* tetragonal Ni6TiGe (#123), neutral v_{Ge}, 32-atom cell, chemical potentials of the pure elements: optB88-vdW (remark: doubtful: it includes the strain energy of another functional's geometry) formation enthalpy 2.15 eV